Computed values

r²SCAN with HSE06 band edges run on Fe3Be–silica interface (remark: a learned potential made the glass; doubtful) finished: hole barrier = 5.101 eV
r²SCAN+rVV10 run on cubic zinc selenide (110) on a tetragonal AlInP2(100) [zincblende (110)] substrate finished: work of separation = 1.65 J/m², shortest distance across = 2.32 Å, interface dipole = -0.15 eV
HSE06+SOC run on Al0.75Ga0.25As/gallium arsenide heterojunction, pseudomorphic on GaAs(001) finished: electron barrier from the first layer into the second = -0.223 eV, hole barrier from the first layer into the second = -0.434 eV, computed first layer's gap = 1.961 eV, computed second layer's gap = 1.304 eV
r²SCAN+rVV10 with HSE06 band edges run on cubic lutetium oxide (100) contacted by fcc palladium(100) (remark: this method failed a lab check: a barrier's change between two metals on one substrate) finished: electron barrier = 3.28 eV, hole barrier = 2.43 eV
r²SCAN+rVV10 run on cubic magnesium germanide (111) on a rhombohedral thorium(IV) nitride (0001) substrate finished: work of separation = 1.03 J/m², shortest distance across = 2.13 Å, interface dipole = 0.01 eV
HSE06+SOC run on InAs0.5P0.5/InAs0.8125P0.1875 heterojunction, pseudomorphic on GaSb(001) finished: electron barrier from the first layer into the second = -0.138 eV, hole barrier from the first layer into the second = -0.079 eV, computed first layer's gap = 0.610 eV, computed second layer's gap = 0.393 eV
r2SCAN meta-GGA run on PtSn2 on c-BN(110) finished: interface energy = 3.45 J/m²
r2SCAN meta-GGA run on crystalline Mo3Zn–alumina interface (remark: a learned potential made the glass) finished: work function of the parted electrode = 4.530 eV, unrelaxed work of separation = 1.898 J/m²
r²SCAN+rVV10 run on P63/mmc Lu(0001) on Pa-3 RuTe2(111) finished: shortest distance across = 2.81 Å, interface dipole = -1.12 eV
r²SCAN+rVV10 with HSE06 band edges run on tetragonal Ca2ZnN2(001) contacted by cubic LaPd3(110) (remark: this method failed a lab check: a barrier's change between two metals on one substrate) finished: electron barrier = 0.48 eV, hole barrier = 1.12 eV
r²SCAN+rVV10 run on tetragonal Ta2Ni(211) on an orthorhombic dicesium trisulfide (110) substrate finished: shortest distance across = 2.17 Å, interface dipole = 1.00 eV
HSE06 hybrid DFT run on Sn-for-Ga substitution at the Pt/GaN interface, Pt(311) on GaN(10-10), at a coverage of 2.02 × 10¹⁴ atoms cm⁻² (remark: a lone dopant may differ; an idealized interface; the same calculation in r2SCAN failed its lab check on Si and Ge) finished: electron barrier = 1.66 eV, hole barrier = 1.53 eV